## the aqueous cleavage of the Ge-Si bond of GeHF2-SiH3 (a cluster model of SiGe) by F⁻, 3 further explicit waters, etchant at 1 mol/L, associative path
DLPNO-CCSD(T)/CBS//B3LYP-D4 plus ωB97M-V/SMD solvation results
remark: this method missed its lab check; B3LYP-D4 and ωB97M-V disagree, so the saddle may be misplaced; ωB97M-V's barriers for Ge and SiGe are far above those from measured etch rates
effective activation Gibbs energy at 25 °C (maximum rise above the lowest preceding minimum, reactants included): 168.2 kJ/mol
log10 of the Eyring rate constant per bond (s⁻¹) at 25 °C and 1 M etchant: -16.7

## hydrogenated amorphous silicon nitride (SiN:H) with 20% H (modelled as Si44N62H26), reaction Si-H + HBr → Si-Br + H2 of one molecule with one Si-H bond, at one 1.48 Å bond picked for a low transition state, with the attacked Si bonded to H at 1.48, N at 1.72, N at 1.73 and N at 1.75 Å, and the leaving H to 1 Si
r2SCAN on r2SCAN+rVV10 geometries results
remark: the same calculation in r2SCAN+rVV10 missed its lab check on reaction energies; the glass is a bond-switching model
reaction energy ΔE (from the isolated molecule and bare glass, byproduct released as gas, negative if favorable): -0.57 eV

## adlayer of acac on Ir(211), 1.82 nm² cell, acac: acetylacetonate
optB88-vdW//rev-vdW-DF2 results
remark: not checked against measurements
adlayer energy of formation normalized per adsorbate, 0.5 adsorbates per nm², reference gases CH4, H2O and H2: 3.07 eV
adlayer energy of formation normalized per adsorbate, 1.1 adsorbates per nm², reference gases CH4, H2O and H2: 3.11 eV
adlayer energy of formation normalized per adsorbate, 1.6 adsorbates per nm², reference gases CH4, H2O and H2: 3.22 eV
adlayer energy of formation normalized per adsorbate, 2.2 adsorbates per nm², reference gases CH4, H2O and H2: 3.24 eV
adlayer energy of formation normalized per adsorbate, 2.7 adsorbates per nm², reference gases CH4, H2O and H2: 3.55 eV
adlayer energy of formation normalized per adsorbate, 4.4 adsorbates per nm², reference gases CH4, H2O and H2: 4.30 eV

## CH3CCHCCH2 adsorbed on Al-terminated θ-CuAl2(001) precovered with 10.9 O per nm², 1.46 nm² cell
rev-vdW-DF2 results
remark: the surface itself rearranges; the layer rearranges into a higher form than its reference, and a lower one may exist; the layer has a lower arrangement that the search missed; may include a further rebuilding of the surface
q_ads (Bader): -2.94 e
ΔWF on adsorption: -0.42 eV
highest harmonic vibrational frequency of the adsorbate: 2997 cm⁻¹